Computed values

| Compound | Space group | Case | Method | Remark | Result |
|---|---|---|---|---|---|
| Cu | Fm-3m | Cl migration by the interstitial mechanism, at the highest saddle for diffusion in three dimensions, Cl next to 4 Cu | r²SCAN | - | shortest Cl-Cu interatomic distance 2.08 Å; Cl offset from the nearest ideal Cu position 1.49 Å; chlorine hopping distance 1.34 Å |
| pair of neutral Co and Ru atoms in vacuum | - | lowest state found, E(AB) − E(A) − E(B) | scalar-relativistic Hartree-Fock | not checked against measurements | interaction energy ΔE_int at 1.3 Å 29.71 eV; interaction energy ΔE_int at 1.4 Å 21.10 eV; interaction energy ΔE_int at 1.5 Å 15.21 eV; interaction energy ΔE_int at 1.6 Å 10.49 eV; interaction energy ΔE_int at 1.8 Å 5.066 eV; interaction energy ΔE_int at 2 Å 2.185 eV |
| single Ni adatom on bare Ti-terminated TiN(111) | - | - | transition-state theory on r²SCAN+rVV10 with rev-vdW-DF2's prefactor | this method missed its lab check on barriers; the program warned about an electronic state; the slab's magnetism may be an artefact | single-path hopping rate in the most favorable direction at 25 °C 9.5e+09 s⁻¹; single-path hopping rate in the most favorable direction at 100 °C 2.8e+10 s⁻¹; single-path hopping rate in the most favorable direction at 250 °C 9.5e+10 s⁻¹ |
| GaN (wurtzite), Lu content 8.33% of cation sites | - | (0001) layer biaxially strained by +2%, one quasi-random Ga44Lu4N48 structure, one polar domain | DFT-LDA | not checked against measurements | elastic stiffness constant C11 303 GPa; elastic stiffness constant C12 113 GPa; elastic stiffness constant C13 102 GPa; elastic stiffness constant C33 307 GPa; elastic stiffness constant C44 92 GPa |
| hydroxyl-covered (0001) face of hexagonal La2O3 with an areal density of 10.0 OH nm⁻² | - | reaction O-Hf(NEtMe)3* + H2O → O-Hf(NEtMe)2(OH)* + HNEtMe (co-reactant's ligand exchange; following O-H* + Hf(NEtMe)4 → O-Hf(NEtMe)3* + HNEtMe; the grafted Hf is bonded to one O and one OH of the surface), in-plane supercell area 1.20 nm² | transition-state theory on rev-vdW-DF2//r²SCAN+rVV10 | r2SCAN+rVV10 missed its lab check on barriers; the barrier may be largely the molecule's release from another site | log10 of the rate coefficient in s⁻¹ for crossing the barrier out of the adsorbed state at 100 °C 9.3; log10 of the rate coefficient in s⁻¹ for crossing the barrier out of the adsorbed state at 200 °C 10.1; log10 of the rate coefficient in s⁻¹ for crossing the barrier out of the adsorbed state at 300 °C 10.6; log10 of the rate coefficient in s⁻¹ for crossing the barrier out of the adsorbed state at 400 °C 10.9 |
| gaseous SiH2(NHMe2) | - | name: (dimethylamine)dihydridosilicon | B2GP-PLYP-D3(BJ)//ωB97X-D3(BJ) | not checked against measurements; the ion is at best metastable | anion VDE (anion is a weakly bound complex of fragments) 1.32 eV |
| gas-phase dissociative electron attachment e⁻ + WCp(NO) → W(NO) + Cp⁻ | - | - | B2GP-PLYP-D3(BJ)//ωB97X-D3(BJ) | not checked against measurements; a ground state's spin is unsure | minimum energy thermochemically required for the reaction at 0 K 2.73 eV |
| monoclinic zirconia | No. 14 | indium substituting for zirconium, total spin moment of 1 μB in the 0 charge state and 0 μB in the -1 charge state | HISS | the same atoms are lower as another defect | ΔQ (0/-1) 2.87 amu^½ Å; largest shift in atomic position between the relaxed 0 and -1 charge states 0.18 Å |
| amorphous SiO2 with 4.1 OH per 100 Å² of surface | - | reaction WCl5 → WCl4* + Cl*, in-plane cell area 1.45 nm² | r²SCAN+rVV10 | this method missed its lab check on barriers; one patch of a glass that a learned potential made; the slab has a lower form | activation barrier from the adsorbed state 3.01 eV; saddle-point energy relative to the isolated reactants 1.85 eV |
| gas-phase dissociative electron attachment e⁻ + AlH3(NMe3) → AlH2(NMe3)⁻ + H | - | - | B2GP-PLYP-D3(BJ)//ωB97X-D3(BJ) | not checked against measurements | minimum energy thermochemically required for the reaction at 0 K 3.59 eV |
| clean W(110) surface | - | HfI4 adsorbed on a full inhibitor layer of trimethoxy(propyl)silane (bound by Si(nPr)(OMe)3 → SiC5H13O2* + CH2O* + ½ H2; 2.0 per nm²), less one molecule per cell,, in-plane cell area 1.48 nm² | r²SCAN+rVV10 | the reference layer relaxed to a lower form | d(I_ads–W_surf), shortest 2.85 Å; d(Hf_ads–W_surf), shortest 2.79 Å; height of the precursor's Hf relative to the undisturbed layer's topmost non-H atom -2.9 Å; Bader charge of the adsorbate -0.50 e |
| Cl-decorated Σ3(112)/[1-10] STGB in fcc-Rh | - | solute in place of Rh, solute density per area 5.65 nm⁻² | r²SCAN | - | d_min(Cl-Rh) 2.39 Å; nearest-neighbour Cl–Cl spacing (minimum) 2.69 Å; Q_Bader of solute Cl -0.40 e; extra boundary-normal displacement of the grains compared with the clean boundary (positive = expansion) 0.18 Å |
| pair of neutral Na and Ca atoms in vacuum | - | lowest state found, E(AB) − E(A) − E(B) | scalar-relativistic LDA | not checked against measurements | interaction energy ΔE_int at 0.4 Å 1030.0 eV; interaction energy ΔE_int at 0.45 Å 756.6 eV; interaction energy ΔE_int at 0.5 Å 553.4 eV; interaction energy ΔE_int at 0.6 Å 311.4 eV; interaction energy ΔE_int at 0.7 Å 189.4 eV; interaction energy ΔE_int at 0.8 Å 123.7 eV |
| pair of neutral Cu and Ir atoms in vacuum | - | lowest state found, E(AB) − E(A) − E(B) | scalar-relativistic PBE0 | not checked against measurements; lacks spin-orbit coupling, which matters here | interaction energy ΔE_int at 1 Å 155.8 eV; interaction energy ΔE_int at 1.1 Å 95.46 eV; interaction energy ΔE_int at 1.2 Å 58.69 eV; interaction energy ΔE_int at 1.3 Å 36.06 eV; interaction energy ΔE_int at 1.4 Å 22.00 eV; interaction energy ΔE_int at 1.5 Å 13.19 eV |
| clean α-Al2O3(0001) surface | - | surface O atom (bonded to 2 Al, and to B of the adsorbate; 0.5 Å above the adsorbate-free surface's top heavy atom; one of 2 alike) beside reacted BCl3 (split into BCl2 (on Al and O) and Cl (on Al)), adsorbed at a surface density of 0.73 × 10¹⁴ per cm² | r²SCAN on r²SCAN+rVV10 geometries | other products may be lower | Q_Bader of O (ground state) -1.64 e; final-state partial charge on O from Bader analysis, including the charge of the core hole -0.95 e; peak-to-peak variation of the initial-state oxygen 1s shift among like atoms 0.30 eV |
| Al2Y | Fd-3m | Al vacancy | PBEsol + dilute-defect thermodynamics with r²SCAN vibrations | the same calculation in r2SCAN missed its lab check on diffusion in compounds | log₁₀ of the thermal-equilibrium defect concentration per lattice site at 400 °C at exact stoichiometry -11.6; log10 of the equilibrium defect concentration per lattice site at 400 °C with 0.2 at.% excess Al -14.4; log10 of the equilibrium defect concentration per lattice site at 400 °C with 0.2 at.% excess Y -8.7 |
| gaseous CFClBrI⁺ | - | doublet, cation of: bromochlorofluoroiodomethane | ωB97X-D3(BJ) | - | bond angle ∠(Br–C–I) 90 °; bond angle ∠(Cl–C–F) 113 °; bond angle ∠(Cl–C–I) 115 °; bond angle ∠(F–C–I) 111 ° |
| isolated Mo adatom on H-terminated Si(100)-(2×1) (one H per dimer atom) | - | adsorbate–surface reactions permitted | HSE06+D3(BJ)//r²SCAN+rVV10 | the same calculation in r2SCAN+rVV10 missed its lab check; an atom lies within the surface; it reacts with the surface, and a lower structure may well be missing | single-atom adsorption strength relative to the gas-phase atom (higher = more strongly bound) 2.67 eV |
| elementary step CH3C(CH)OH* + * → CH2C(CH)OH* + H* on Ni(111) | - | - | optB88-vdW//rev-vdW-DF2 | the same calculation in rev-vdW-DF2 missed its lab check | forward barrier Ea,fwd, referenced to the adsorbed reactant 0.75 eV |
| sulfur-substituted ZnO in the wurtzite structure at an anion-site concentration of 4.17% | - | Zn48O46S2 periodic cell, no epitaxial constraint, relaxed lattice | r²SCAN | the same calculation in r2SCAN+rVV10 missed its lab check | ion-clamped dielectric constant perpendicular to c 4.40; electronic dielectric constant along [0001] 4.51 |
| otherwise uncovered germanium (001) surface with 2×1 periodicity | - | reaction Br* + H* → HBr(g) (recombinative desorption) at the two atoms of one dimer (Ge-Br and Ge-H), in-plane supercell area 2.56 nm² | r²SCAN+rVV10 | this method missed its lab check on barriers; no saddle was found | forward activation energy 2.11 eV |
| Ru | P63/mmc | step along [0001] on the (10-10) surface, unreconstructed, terrace ending in a close pair of planes, one layer high, from the vicinal (2-1-10) surface with terraces 4.0 Å wide, second lowest-energy edge termination in PBEsol, whose least coordinated atom is Ru with 5 neighbours, for the Ru atom with 5 neighbours within 3.15 Å | GGA-PBEsol | - | outward displacement from the bulk position normal to the vicinal surface -0.24 Å; mean signed deviation of bond lengths from their bulk values -4.2 %; occupied d-band center relative to the Fermi level -2.54 eV |
| gaseous pyrrolidine | - | - | binary-encounter-Bethe (BEB) theory on Hartree-Fock orbitals with an ωB97M-V threshold | not checked against measurements | peak position of the electron-impact ionization cross section 77 eV |
| initially bare InP(110), after adsorbing 6.1 HBr per nm² | - | 1.47 nm² cell | r²SCAN+rVV10 | a rebuilt layer, which a real surface needn't reach | initial-state mean Bader charge of the surface phosphorus atoms that go on to bond 1 added H -0.85 e; mean net atomic charge (Bader) after modification, surface P with 1 added H neighbors -0.13 e; mean P–In back-bond length before modification, for back bonds that stay intact, surface P bonded to 1 of the added H 2.534 Å; average length of the unbroken P–In back bonds after surface modification, for surface P atoms with 1 added H attached 2.544 Å |
| wurtzite GaN with Mg on 8.33% of the cation sites and Zr on 8.33% of the cation sites | - | (0001) film at +2% biaxial strain, one quasi-random Ga40Mg4Zr4N48 cell, single domain | r²SCAN | the same calculation in r2SCAN+rVV10 missed its lab check | clamped-film piezoelectric coefficient d33,f along the film normal 5.35 pm/V |
| gas-phase ion-pair formation e⁻ + BCl2(SMe) → BCl2⁺ + SMe⁻ + e⁻ | - | - | r²SCAN-D4//ωB97X-D3(BJ) | not checked against measurements | minimum energy thermochemically required for the reaction at 0 K 10.00 eV |
| aqueous conversion of [Y(OH)2(H2O)5]⁺ (capped octahedral, singlet) to [Y(OH)2(H2O)6]⁺ (dodecahedral, singlet) | - | water gained or lost referenced to the liquid | ωB97M-V/SMD//B3LYP-D4 with no outer waters | not checked against measurements | ΔG⦵ at 25 °C 5.5 kJ/mol |
| GaAs(110), with one OH on each top Ga and one H on each top As | - | etch step *Ga + *AsH2 + HCl(g) → *Ga-Cl + AsH3(g) (HCl turning AsH2 into AsH3; once the site has reacted with 1 HCl), 1.35 nm² cell | r²SCAN+rVV10 | the saddle covers only a later part of the step; the surface is metastable, as it has a lower form | Bader charge on the reacting As atom in the transition state 0.62 e; Bader charge on the reacting Cl atom in the transition state -0.71 e; Bader charge on the reacting H atom in the transition state 0.03 e |
| amorphous MgSiO3 network | - | reaction Mg-O + HF → Mg-F + H-O of one molecule with one Mg-O bond, at one 2.02 Å bond picked for a low product, with the attacked Mg bonded to 5 O, and the leaving O to 1 Si and 2 Mg at angles of 91° and 137° to the bond | transition-state theory on r²SCAN+rVV10 | not checked against measurements; a learned potential made the glass; other bonds change too; the search is unsure in glasses with a metal; rough, as the saddle's unstable mode wasn't resolved; a higher saddle may lie on the way; counted from a lower form of the glass; no tunnelling or back reaction | log10 of the number of reactions per bond per second at 400 °C when equilibrated with the gas at 1 bar 5.0; log10 of the number of reactions per bond per second at 900 °C when equilibrated with the gas at 1 bar 5.6 |
| atomic H on the Si-terminated tetragonal WSi2(112) surface | - | lowest-energy site at a coverage of 1.2 H/nm² | RPBE on rescaled rev-vdW-DF2 geometries | the same calculation in rev-vdW-DF2 missed its lab check on pure metals | ΔE_ads for ½ H2(g) + * → H* (negative if exothermic) -0.56 eV |
| cubic strontium titanate | No. 221 | interstitial cobalt atom | r²SCAN | a lower state may be missing | Co site-projected magnetic moment inside the PAW augmentation sphere, defect charge +2 0.94 μB |
| Na adatom on freestanding O-doped divacancy graphene with 4 O atoms substituted at the vacancy edge | - | - | rev-vdW-DF2 on r²SCAN+rVV10 geometries | the same calculation in r2SCAN+rVV10 missed its lab check | maximum binding energy over all sites, relative to the free atom (positive = bound) 1.54 eV; ΔETS for atom permeation, referenced to the gas-phase atom -0.55 eV; energy at the most stable site relative to an adatom on the pristine sheet -0.83 eV; energy change from an adatom on the pristine sheet to the transition state for crossing the sheet 0.16 eV |